Simulation summary

With CCSD(T)//ωB97X-D3(BJ), we obtain for the gas-phase reaction of Pt(CH3)2(CO) with Si2H6 giving the oxidative-addition product Pt(SiH3)2(CH3)2(CO) (remark: the same calculation in ωB97M-V missed its lab check on transition metals' reaction enthalpies; a species has a lower, rearranged form; the bond is only partly broken in the product) a ΔHr(T = 298 K) of -112.3 kJ/mol. Calculations on the gas-phase abstraction Ir(acac)(cod) + OH → Ir(CH3C(O)CHC(CH2)O)(cod) + H2O (acac: acetylacetonate, cod: 1,5-cyclooctadiene) with ωB97M-V//ωB97X-D3(BJ) (remark: this method missed its lab check on transition metals' reaction enthalpies) yield a ΔHr(T = 298 K) of -94.9 kJ/mol, a Gibbs free energy of reaction at 100 °C and 1 bar of -97.9 kJ/mol, a Gibbs free energy of reaction at 200 °C and 1 bar of -99.1 kJ/mol, a Gibbs free energy of reaction at 300 °C and 1 bar of -100.4 kJ/mol and a Gibbs free energy of reaction at 400 °C and 1 bar of -101.7 kJ/mol. Calculations on RuO4 + H2O → RuO3(OH)2 (addition, gas phase) with CCSD(T)//ωB97X-D3(BJ) (remark: not checked against measurements; a species has a lower, rearranged form) yield a ΔHr(T = 298 K) of 105.3 kJ/mol. With PBE0-D3(BJ), we obtain for the gas-phase reaction Te(OEt)2 + H2O → Te(OH)(OEt) + EtOH (remark: not checked against measurements) a 298 K reaction enthalpy of 11.3 kJ/mol and a reaction entropy change at 298 K, 1 bar of 33 J/(mol K). With r2SCAN+rVV10//PBE0-D3(BJ), we obtain for the gas-phase reaction cyclo[CH(CH(CH3)2)CH2CH2CH(CH3)CH2CH2] → cyclo[CH(CH(CH3)2)CH2CH2CH(CH3)CHCH] + H2 (remark: not checked against measurements) a ΔHr(T = 298 K) of 117.0 kJ/mol. Calculations on the gas-phase reaction TiCpH(NMe2)2 → TiCp(NMe2) + HNMe2 with CCSD(T)//PBE0-D3(BJ) (remark: not checked against measurements) yield a 298 K reaction enthalpy of 224.7 kJ/mol. Calculations on the gas-phase reaction BH2(NEt2) → BH + HNEt2 with ωB97M-V//PBE0-D3(BJ) (remark: not checked against measurements) yield a 298 K reaction enthalpy of 504.4 kJ/mol, a reaction free energy at 298 K and 1 bar of 459 kJ/mol, a reaction free energy at 500 K and 1 bar of 428 kJ/mol and a reaction free energy at 700 K and 1 bar of 397 kJ/mol. With PW6B95-D3(BJ)//ωB97X-D3(BJ), we obtain for the gas-phase oxidative addition Rh(C2H4)Cp + SiH2Cl2 → Rh(SiH2Cl)(C2H4)CpCl (remark: the same calculation in ωB97M-V missed its lab check on transition metals' reaction enthalpies) a ΔHr(T = 298 K) of -125.9 kJ/mol. With ωB97M-V//PBE0-D3(BJ), we obtain for the gas-phase reaction RhI3 + NH3 → RhI2(NH2) + HI (remark: not checked against measurements; a ground state's spin is unsure) a 298 K reaction enthalpy of 86.3 kJ/mol, a reaction free energy at 298 K and 1 bar of 85 kJ/mol, a reaction free energy at 500 K and 1 bar of 83 kJ/mol and a reaction free energy at 700 K and 1 bar of 80 kJ/mol. Calculations on the gas-phase reaction Al(iPr-amd)I2 → AlHI2 + CH3CH(CH3)NC(CH3)NC(CH3)CH3 (iPr-amd: N,N'-diisopropylacetamidinate) with PBE0-D3(BJ) (remark: not checked against measurements) yield a ΔHr(T = 298 K) of 322.5 kJ/mol and a ΔS at 298 K and 1 bar of 205 J/(mol K). With PBE0-D3(BJ), we obtain for the gas-phase reaction Te(NEtMe)2 + NH3 → Te(NH2)(NEtMe) + HNEtMe (remark: not checked against measurements) a 298 K reaction enthalpy of 9.8 kJ/mol and a reaction entropy change at 298 K, 1 bar of 41 J/(mol K). With ωB97M-V//ωB97X-D3(BJ), we obtain for the gas-phase protolysis TiCpCl3 + HCOOH → Ti(HCOO)CpCl2 + HCl (remark: this method missed its lab check on transition metals' reaction enthalpies) a ΔHr(T = 298 K) of 16.5 kJ/mol, a Gibbs free energy of reaction at 100 °C and 1 bar of 29.3 kJ/mol, a Gibbs free energy of reaction at 200 °C and 1 bar of 33.0 kJ/mol, a Gibbs free energy of reaction at 300 °C and 1 bar of 36.5 kJ/mol and a Gibbs free energy of reaction at 400 °C and 1 bar of 40.1 kJ/mol.